Calculated properties

formula  space group  functional  remark  enthalpy of formation [eV/atom]
rhombohedral C5 Nb2 Si3  R3m, no. 160  PBE  -  0.0
tetragonal Br6 Cs2 Ge1 Hg1  P4/mmm, no. 123  PBE  -  -1.2
monoclinic Ge7 Ni7 Pt1 Si1  Cm, no. 8  LDA  doubtful: it includes the strain energy of another functional's geometry  -0.4
monoclinic Nb1 Si4 W1  C2/m, no. 12  LDA  -  -0.5
rhombohedral Mg2 O6 Si1 Ti1  R3, no. 146  PBE  -  -2.8
orthorhombic In1 Nb1 S6 Sr2  Pmm2, no. 25  PBE  doubtful: it includes the strain energy of another functional's geometry  -1.2
trigonal C2 N4 Nb1 Ta4 V1  P3m1, no. 156  PBEsol  doubtful: it includes the strain energy of another functional's geometry  -1.0
Y2InGaSe6  P-3m1  optB88-vdW  -  -1.0